| compound | case | functional | remark | result |
|---|---|---|---|---|
| neutral V atom interacting with a neutral In atom in vacuum | b = 0 trajectory on the lowest electronic state found, as a function of relative translational energy | scalar-relativistic Hartree-Fock | not checked against measurements | distance of closest approach r_0 at E = 1000 eV 0.607 Å; distance of closest approach r_0 at E = 3000 eV 0.4228 Å |
| an isolated pair of neutral Xe and Lu atoms | lowest electronic state found, head-on collision, by centre-of-mass energy | scalar-relativistic ωB97M-V | not checked against measurements | distance of closest approach r_0 at E = 1000 eV 0.743 Å; distance of closest approach r_0 at E = 3000 eV 0.548 Å |
| neutral C atom interacting with a neutral P atom in vacuum | b = 0 trajectory on the lowest electronic state found, as a function of relative translational energy | scalar-relativistic r2SCAN | not checked against measurements | distance of closest approach r_0 at E = 1000 eV 0.296 Å; distance of closest approach r_0 at E = 3000 eV 0.1667 Å |
| neutral Cu atom interacting with a neutral Rb atom in vacuum | b = 0 trajectory on the lowest electronic state found, as a function of relative translational energy | scalar-relativistic Hartree-Fock | not checked against measurements | distance of closest approach r_0 at E = 1000 eV 0.594 Å; distance of closest approach r_0 at E = 3000 eV 0.4132 Å |
| neutral Co atom interacting with a neutral Pd atom in vacuum | b = 0 trajectory on the lowest electronic state found, as a function of relative translational energy | scalar-relativistic MP2 | not checked against measurements | distance of closest approach r_0 at E = 1 eV 1.827 Å; distance of closest approach r_0 at E = 30 eV 1.276 Å; distance of closest approach r_0 at E = 100 eV 1.033 Å; distance of closest approach r_0 at E = 300 eV 0.813 Å; distance of closest approach r_0 at E = 1000 eV 0.605 Å; distance of closest approach r_0 at E = 3000 eV 0.4312 Å |
| an isolated pair of neutral Be and B atoms | lowest electronic state found, head-on collision, by centre-of-mass energy | scalar-relativistic LDA | not checked against measurements | distance of closest approach r_0 at E = 1000 eV 0.1443 Å; distance of closest approach r_0 at E = 3000 eV 0.0666 Å |
| neutral Cl atom interacting with a neutral V atom in vacuum | b = 0 trajectory on the lowest electronic state found, as a function of relative translational energy | scalar-relativistic LDA | not checked against measurements | distance of closest approach r_0 at E = 1000 eV 0.467 Å; distance of closest approach r_0 at E = 3000 eV 0.3074 Å |
| neutral Se atom interacting with a neutral Kr atom in vacuum | b = 0 trajectory on the lowest electronic state found, as a function of relative translational energy | scalar-relativistic r2SCAN | not checked against measurements | distance of closest approach r_0 at E = 1 eV 2.465 Å; distance of closest approach r_0 at E = 3 eV 1.981 Å; distance of closest approach r_0 at E = 10 eV 1.679 Å; distance of closest approach r_0 at E = 30 eV 1.413 Å; distance of closest approach r_0 at E = 100 eV 1.113 Å; distance of closest approach r_0 at E = 300 eV 0.846 Å |
| neutral O atom interacting with a neutral Sn atom in vacuum | b = 0 trajectory on the lowest electronic state found, as a function of relative translational energy | scalar-relativistic r2SCAN | not checked against measurements | distance of closest approach r_0 at E = 1000 eV 0.4671 Å; distance of closest approach r_0 at E = 3000 eV 0.3014 Å |
| neutral Ca atom interacting with a neutral Sn atom in vacuum | b = 0 trajectory on the lowest electronic state found, as a function of relative translational energy | scalar-relativistic r2SCAN | not checked against measurements | distance of closest approach r_0 at E = 1 eV 2.208 Å; distance of closest approach r_0 at E = 3 eV 2.034 Å; distance of closest approach r_0 at E = 10 eV 1.730 Å; distance of closest approach r_0 at E = 30 eV 1.442 Å; distance of closest approach r_0 at E = 100 eV 1.126 Å; distance of closest approach r_0 at E = 300 eV 0.845 Å |
| neutral O atom interacting with a neutral Au atom in vacuum | b = 0 trajectory on the lowest electronic state found, as a function of relative translational energy | scalar-relativistic LDA | not checked against measurements | distance of closest approach r_0 at E = 1000 eV 0.4931 Å; distance of closest approach r_0 at E = 3000 eV 0.3335 Å |
| free pair of neutral calcium atoms | b = 0 trajectory on the lowest electronic state found, as a function of relative translational energy | scalar-relativistic CCSD(T) | not checked against measurements | distance of closest approach r_0 at E = 3 eV 2.423 Å; distance of closest approach r_0 at E = 30 eV 1.347 Å; distance of closest approach r_0 at E = 100 eV 0.982 Å; distance of closest approach r_0 at E = 300 eV 0.726 Å; distance of closest approach r_0 at E = 1000 eV 0.4784 Å; distance of closest approach r_0 at E = 3000 eV 0.3125 Å |